{"formula": "methylated a-SiO2 representing SiOCH, with surface densities of 2.8 nm⁻² for Si-CH3 and 1.4 nm⁻² for OH", "case": "SiH2I2 adsorbed, 1.45 nm² cell, gas at 10 Pa", "xc": "transition-state theory on optB88-vdW//r²SCAN+rVV10", "remark": "not checked against measurements; one patch of a glass that a learned potential made; the slab may have a lower form", "log10 θeq of the intact molecule at 250 °C, neglecting reactions": -6.4}
{"formula": "TiN(100) (clean surface)", "case": "tricarbonyl(1,3-cyclohexadiene)ruthenium adsorbed on a full inhibitor layer of bis(dimethylamino)dimethylsilane (bound by SiMe2(NMe2)2 → SiC4H12N* + C2H6N*; 1.1 per nm²), less one molecule per cell,, 1.78 nm² cell, gas at 10 Pa", "xc": "transition-state theory on rev-vdW-DF2//r²SCAN+rVV10", "remark": "not checked against measurements; with estimated vibrations", "log10 θeq of the intact molecule at 250 °C, neglecting reactions": -6.9}